r²SCAN+rVV10 run on MgSb4Te7 (#164) finished: highest lattice vibrational frequency = 241 cm⁻¹, zone-center wavenumber νLO of the highest longitudinal mode = 241 cm⁻¹, average phonon frequency ⟨ω⟩ = 97 cm⁻¹, Debye temperature from the mean phonon frequency = 187 K, largest gap in the phonon spectrum = 0 cm⁻¹, phonon zero-point energy EZP = 18.1 meV per atom
DFT (r2SCAN) run on YCu2O4 (#15) finished: rms displacement of Y along the a axis at 298 K = 0.065 Å, rms displacement u_rms of Y along [010] at T = 298 K = 0.060 Å, square root of the c-axis mean-square displacement (MSD) of Y at 298 K = 0.065 Å, rms displacement of Cu along the a axis at 298 K = 0.069 Å, rms displacement u_rms of Cu along [010] at T = 298 K = 0.057 Å, square root of the c-axis mean-square displacement (MSD) of Cu at 298 K = 0.070 Å
HSE06 with spin–orbit coupling run on SiP (#166), holes finished: thermoelectric power (TEP) at room temperature with doping of 1e+18 per cubic centimetre = 442 μV/K, thermoelectric power (TEP) at room temperature with doping of 1e+19 per cubic centimetre = 247 μV/K, thermoelectric power (TEP) at room temperature with doping of 1e+20 per cubic centimetre = 84 μV/K
r²SCAN+rVV10 run on K6Na3AlSb4 (#194) finished: rms atomic displacement of potassium per Cartesian direction at 298 K = 0.160 Å, rms atomic displacement of sodium per Cartesian direction at 298 K = 0.167 Å, rms atomic displacement of aluminum per Cartesian direction at 298 K = 0.121 Å, rms atomic displacement of antimony per Cartesian direction at 298 K = 0.130 Å
DFT (r2SCAN) run on CaCuSeF (#129) finished: vibrational contribution to the free energy at 50 K = 32 meV per atom, vibrational contribution to the free energy at 100 K = 28 meV per atom, vibrational contribution to the free energy at 200 K = 9 meV per atom, vibrational contribution to the free energy at 298 K = -21 meV per atom, vibrational contribution to the free energy at 600 K = -156 meV per atom, vibrational contribution to the free energy at 1000 K = -393 meV per atom
DFT (r2SCAN) run on Cu2SiSeS2 (#44) finished: rms atomic displacement of copper per Cartesian direction at 298 K = 0.124 Å, rms atomic displacement of silicon per Cartesian direction at 298 K = 0.086 Å, rms atomic displacement of selenium per Cartesian direction at 298 K = 0.087 Å, rms atomic displacement of sulfur per Cartesian direction at 298 K = 0.093 Å
DFT (r2SCAN) run on CaMgGeO4 (#62) finished: S11 at 0 K = 8.60 1/TPa, S22 at 0 K = 7.91 1/TPa, S33 at 0 K = 5.23 1/TPa, S12 at 0 K = -2.93 1/TPa, S13 at 0 K = -1.42 1/TPa, S23 at 0 K = -1.52 1/TPa
HSE06 with spin–orbit coupling run on Hg2(H4TeO6)(H6TeO6)·2H2O (#2), holes finished: thermoelectric power (TEP) at 600 K with doping of 1e+18 per cubic centimetre = 728 μV/K, thermoelectric power (TEP) at 600 K with doping of 1e+19 per cubic centimetre = 530 μV/K, thermoelectric power (TEP) at 600 K with doping of 1e+20 per cubic centimetre = 332 μV/K, thermoelectric power (TEP) at 600 K with doping of 1e+21 per cubic centimetre = 133 μV/K